{"formula": "hydroxylated monoclinic HfO2(-111) surface (2.3 terminal OH/nm², 2.3 bridging OH/nm²)", "case": "surface Hf atom (bonded to 6 O, and to S of the adsorbate; 1.6 Å below the adsorbate-free surface's top heavy atom) beside intact adsorbed thiophene, adsorbed at a surface density of 0.76 × 10¹⁴ per cm²", "xc": "PBEsol ΔSCF on r2SCAN+rVV10 geometries", "remark": "its lab check passed, but had no case like this; its calibration, in a metal, may not carry over; less sure for a transition metal in a compound", "EB(Hf 4f7/2) (adsorbate-free surface E_vac = 0, calibrated to one experimental line) [eV]": 21.17}